Computed values

With PET-MAD-S 1.6 (machine-learned potential), we obtain for Bi1 F4 Fr2 H2 Na1 in I4/mmm a bulk modulus of 29 GPa.
With DFT-HSE06, we obtain for Br1 N1 Zr1 in P4/nmm (at the lattice parameters of ThNBr) a theoretical band gap of 1.83 eV.
Calculations on Ca1 S1 Se1 Sn1 in Pmm2 with DFT-HSE06 yield a theoretical band gap of 0.32 eV.
Calculations on Al5PAs4 in R3m with PET-OMAD-S+D3(BJ) (machine-learned potential) yield a lowest optical phonon at the zone centre (negative if imaginary) of 48.90 cm⁻¹, a mean lattice thermal conductivity at 300 K of 44.95 W/(m K), a lattice thermal conductivity across the c axis at 300 K of 50.21 W/(m K) and a mean lattice thermal conductivity at 300 K with a single isotope of each element of 44.95 W/(m K).
With DFT-r2SCAN, we obtain for Ba2 Ca6 La3 Sr1 in I4mm (biaxially strained by +3% in the (110) plane) a lattice constant a of 6.214 Å, a lattice constant c of 29.57 Å, a density of 2.970 g/cm³, a mean distance to the nearest neighbour of 3.874 Å, a shortest distance from Ca to its first shell of neighbours of 3.718 Å and a longest distance from Ca to its first shell of neighbours of 4.693 Å.
Calculations on Ge3 Rh1 Sr1 in I4mm with DFT-r2SCAN yield a volume of 20.1 Å³/atom.
With DFT-HSE06, we obtain for RbCs2Bi in Fm-3m a theoretical band gap of 0.45 eV.
Calculations on MgCuAl in I4mm with rev-vdW-DF2 yield a volume of 15.9 Å³/atom.